Calculated properties

Compound	Symmetry	Case	Method	Remark	Result
gas-phase reaction InI3 + H2O → InI2(OH) + HI	-	-	ωB97M(2)//ωB97M-V	not checked against measurements; the saddle lies below the separated products; the barrier from the reactants' complex may be much higher	single-step enthalpy barrier at 298 K from separated reactants 81.5 kJ mol⁻¹
the gas-phase dissociation Al(OH)2⁺ → Al(OH)⁺ + OH	-	-	ωB97M-V//ωB97X-D3(BJ)	not checked against measurements; a structure keeps a stray imaginary mode	energy of dissociation at 0 K 5.08 eV
Al(Me-amd)(CH$_{3}$)$_{2}$* dissociation into Al(Me-amd)(CH$_{3}$)* and CH$_{3}$* on Al/Co-terminated CoAl(110)	-	Me-amd: N,N'-dimethylacetamidinate	r²SCAN+rVV10//rev-vdW-DF2	the same calculation in rev-vdW-DF2 missed its lab check; the slab's lower magnetic state isn't used	E$_{a}$,app (from the gas-phase reactant) -1.95 eV
P-4m2 phase of Si$_{3}$Ge with tellurium substituted for 2.08% of its germanium atoms (2.5×10²⁰ dopants per cm³)	-	ordered alloy, periodic array of neutral dopants, at the undoped r2SCAN lattice, no spin-orbit coupling	r2SCAN meta-GGA	the same calculation in HSE06 missed its lab check	rigid-band conductivity effective mass of the pure host at the same free-electron density 0.433 m_0; unscreened free-carrier plasma energy from rigid filling of the undoped host's conduction bands to the same electron concentration 1.27 eV
vacant N site near the boundary between SiO$_{2}$ and GaN(1-100)	-	4.4 Å into the GaN from interface 2, at a site bonded to 4 Ga	HSE06 hybrid DFT	one site in one model; this method missed its lab check	disproportionation energy U_eff for 2 D^q → D^(q+1) + D^(q−1), q = +2 -0.04 eV; disproportionation energy U_eff for 2 D^q → D^(q+1) + D^(q−1), q = +1 2.64 eV; disproportionation energy U_eff for 2 D^q → D^(q+1) + D^(q−1), q = 0 0.17 eV
half-Heusler MgPtSb	-	averaged over orientations, single crystal with fully diffuse surfaces	r²SCAN + a Boltzmann size-effect model	not checked against measurements; its bulk resistivity comes from a calculation that missed its lab check	ρ(295 K) of a square wire, w = h = 5 nm 34.1 micro-ohm cm; ρ(295 K) of a square wire, w = h = 10 nm 22.7 micro-ohm cm; ρ(295 K) of a square wire, w = h = 20 nm 16.9 micro-ohm cm; ρ(295 K) of a square wire, w = h = 50 nm 13.6 micro-ohm cm
the gas-phase reaction AlCl3(PH3) → AlCl3 + PH3	-	-	ωB97M-V//PBE0-D3(BJ)	this method missed its lab check	bond dissociation enthalpy at 298 K 73.1 kJ mol⁻¹; ΔG (298 K, 1 bar) 32 kJ mol⁻¹; ΔG (500 K, 1 bar) 3 kJ mol⁻¹; ΔG (700 K, 1 bar) -25 kJ mol⁻¹
non-crystalline Si$_{3}$N$_{4}$ with 4.3 surface NH$_{2}$ and 4.3 surface NH per square nanometer	-	HfCl4 adsorbed on a full inhibitor layer of butanal (bound by butanal → C4H8O*; 0.9 per nm²), 1.16 nm² cell, gas at 10 Pa	transition-state theory on r²SCAN+rVV10	not checked against measurements; one patch of a glass that a learned potential made; the slab has a lower form; with estimated vibrations	base-10 logarithm of the equilibrium fractional coverage of the intact adsorbate at 250 °C, without reactions 0.0
amorphous SiO$_{2}$ with 4.1×10¹⁴ OH/cm²	-	reaction Mo(CO)6 → Mo(CO)5* + CO at a full inhibitor layer of HCOOH (bound by HCOOH + OH* → CHO2* + H2O; 4.1 per nm²), 1.45 nm² cell, gas at 10 Pa	transition-state theory on rev-vdW-DF2//r²SCAN+rVV10	not checked against measurements; an unconfirmed saddle; one patch of a glass that a learned potential made; the separated products may be too high; the slab has a lower form; with estimated vibrations	log10 of the net rate per site in s⁻¹ at 150 °C, ignoring competing reactions -13.2; log10 of the net rate per site in s⁻¹ at 250 °C, ignoring competing reactions -10.6; log10 of the net rate per site in s⁻¹ at 350 °C, ignoring competing reactions -8.8
single gas-phase pair of neutral K and Zr atoms	-	lowest electronic state found, relative to the separate atoms	scalar-relativistic LDA	not checked against measurements	interatomic potential at 1.2 Å 58.17 eV; interatomic potential at 1.3 Å 39.38 eV; interatomic potential at 1.4 Å 26.77 eV; interatomic potential at 1.5 Å 17.96 eV; interatomic potential at 1.6 Å 11.88 eV; interatomic potential at 1.8 Å 4.877 eV
tungsten disilicide (WSi$_{2}$)	I4/mmm	random distribution of C on the Si sublattice, 12.2 per 100 lattice sites, or 18% of the Si sites, atoms at rest, averaged over directions	r²SCAN + Kubo-Greenwood on PBEsol geometries	not checked against measurements; the host has few or slow carriers, so it may be off severalfold; the lattice partly rebuilt itself on relaxing; a cell changed shape, which a film might not allow; some light atoms bonded to each other	residual resistivity ρ$_{0}$ 179 micro-ohm cm; ρ$_{res}$/c (c = defect concentration) 15 μΩ cm per % of sites
monoclinic HfO2	P21/c	Ag on Hf's site, net spin 1 μB at charge -2 and 0 μB at charge -3	r²SCAN + one-dimensional multiphonon theory with HSE06 coupling	the host also self-traps holes; from an extrapolated curve; other routes probably dominate; such values missed their lab check badly, and real capture can be far faster	hole trapping cross-section at 300 K, direct multiphonon mechanism, trap charge -3 before capture 3e-19 cm²
clean Si0.75Ge0.25(001)-2×1	-	band of the symmetric Si-H stretch of SiH2 bonded to Si (one mode per cell) at the reacting site after the step Si2H6(g) → Si2H5* + H* (at the two atoms of one dimer (bare Si and bare Si)), 2.4 nm² cell	rev-vdW-DF2	the product may have lower forms	wave number (harmonic) 2108 cm-1
the aqueous cleavage of the In-As bond of In(OH)2(H2O)-AsH2 (a cluster model of InAs) by water	-	3 further explicit waters, in pure water, hydrolysis	DLPNO-CCSD(T)/CBS//B3LYP-D4 plus ωB97M-V/SMD solvation	this method missed its lab check; includes the metal's uptake of water; the metal may hold too few waters	ΔG of the reactant complex vs. separated reactants (25 °C) 5.0 kJ mol⁻¹; G$_{rel}$ of the first TS (H transfer) at 25 °C, referenced to the free reactants 107.7 kJ mol⁻¹; Gibbs free energy of the intermediate (bond intact, no new ligand other than water on the metal) relative to the separated reactants at 25 °C 46.1 kJ mol⁻¹; free energy of the second transition state (In–As bond breaking) relative to the isolated reactants at 25 °C 60.6 kJ mol⁻¹; relative free energy of the product complex (PC) at 25 °C, with the sum of the isolated reactants set to zero 50.9 kJ mol⁻¹
gas-phase ligand exchange WH2Cp2 + Al(CH3)2Cl → WHCp2Cl + AlH(CH3)2	-	-	PW6B95-D3(BJ)//ωB97X-D3(BJ)	not checked against measurements	ΔH$_{rxn}$ at 298 K 102.9 kJ mol⁻¹
gaseous PtOCl⁻	-	triplet, anion of: chlorooxoplatinum	PBE0-D3(BJ)//ωB97X-D3(BJ)	the singlet is spin-contaminated, so the true gap is probably about twice this	S–T gap E$_{singlet}$ − E$_{triplet}$ (without ZPVE) 0.31 eV
non-crystalline SiCN hydrogenated to 39 at.% H (cell formula Si$_{36}$N$_{22}$C$_{28}$H$_{54}$)	-	reaction Si-H + NH3 → Si-NH2 + H2 of one molecule with one Si-H bond, at one 1.49 Å bond picked as typical, with the attacked Si bonded to 1 H and 3 C, and the leaving H to 1 Si	r²SCAN on r²SCAN+rVV10 geometries	barely checked against measurements; the glass is a bond-switching model; probably about 0.2 eV too low, to judge by coupled cluster on molecules	energy of the activated complex relative to the free gas and the bare glass 1.91 eV; E$_{TS}$ − E(lowest state of the molecule beside the bond) 1.76 eV
beta-Ga2O3	C2/m	interstitial H next to interstitial O, charge +1, at a 3-fold site of O, C1 symmetry, local vibrational mode: the 3rd highest of 4, mainly a stretch of O-O	r2SCAN meta-GGA	-	fractional contribution of the defect's oxygen atom to the kinetic energy of the mode 0.52; fraction of the mode's kinetic energy on one O atom 1.43 Å from the defect O atom 0.45; fractional contribution of the defect's hydrogen atom to the kinetic energy of the mode 0.03
GaF$_{3}$ on the bare copper (111) surface	-	coverage 1.14 per nm², intact	vdW-DF2	-	length of the shortest adsorbate-to-surface Ga-Cu bond 2.43 angstrom
N dangling bond (backed by two Si and one Ga) near the interface of Si$_{3}$N$_{4}$ on the polar faces of GaN	-	1.3 Å into the amorphous Si3N4 from interface 1, the Ga face, (0001), of GaN against Si3N4, total charge 0, reaction: N• + H2 → N-H + H	HSE06 hybrid DFT	one path at one site in one model; the start was held apart, and is no minimum; the H2 is bound to the site; the released atom ends up bonded, not free; not checked against measurements	reaction energy -0.56 eV
gaseous C6F12O	-	name: perfluoro(2-methyl-3-pentanone)	ωB97M-V//ωB97X-D3(BJ)	-	O 2p AO contribution to the ionized MO (vertical ionization) 54 %; C 2p AO contribution to the ionized MO (vertical ionization) 24 %; F 2p AO contribution to the ionized MO (vertical ionization) 16 %; RMS radius of the vertically ionized orbital 1.7 angstrom
Mo-doped polar orthorhombic (Pca2_1) HfO$_{2}$ with Mo on 6.25% of the cation sites and compensating vacancies on 3.12% of the cation sites	-	stress-free, one quasi-random Hf29Mo2O64 cell, single domain, axis 1 the long one and 3 along the polarization as counted from fluorite	DFT (PBEsol)	not checked against measurements	second-order elastic constant C11 324 GPa; second-order elastic constant C22 350 GPa; second-order elastic constant C33 341 GPa; second-order elastic constant C23 114 GPa; second-order elastic constant C13 94 GPa; second-order elastic constant C12 124 GPa
intermediate species in the vapor-phase ligand exchange of AlF3 with AlCl3 producing AlClF2 and AlCl2F	-	singlet state, old and new bonds both present	ωB97X-D3(BJ)	-	Al–F separation for the bond that undergoes scission in the reaction 1.79 angstrom; aluminum-fluorine bond order from Mayer analysis for the bond that the reaction breaks 0.62; Al–Cl separation for the bond that undergoes scission in the reaction 2.27 angstrom; aluminum-chlorine bond order from Mayer analysis for the bond that the reaction breaks 0.69; Al-Cl bond distance (bond that forms during the reaction) 2.24 angstrom; Al-Cl Mayer bond order (bond formed by the reaction) 0.71
(0001) face of ruthenium with 25% of its hcp hollows filled by oxygen in a 2×2 superstructure	-	C atom (bonded to O and S, and to 3 Ru of the surface) of intact adsorbed COS, coverage 0.99 per nm²	PBEsol ΔSCF on r²SCAN+rVV10 geometries	not checked against measurements; partly dissociated, with a bond stretched by over 18%; at best metastable, as a reacted form is lower	C 1s CLS with the bare substrate's work function added, vs. gaseous COS (C site bonded to O and S) -4.24 eV